Simulation summary

Calculations on Cu<sub>2</sub>PdSn (F-43m, No. 216) with DFT-PBE (remark: without LO-TO splitting) yield a highest optical phonon frequency at Γ of 179 1/cm.
Calculations on Zn4SeS3 (P-43m) (at 15 GPa) with GW (G0W0 from PBE) yield a calculated electronic band gap of 3.3 eV.
With DFT-PBE, we obtain for HfSiC<sub>2</sub> (P3m1, No. 156) (remark: doubtful: it includes the strain energy of another functional's geometry) an enthalpy of formation of -0.2 eV/atom.
Calculations on wurtzite-derived Zn<sub>3</sub>WN<sub>4</sub> with DFT-PBEsol yield an electron effective mass m* of 0.78 mₑ.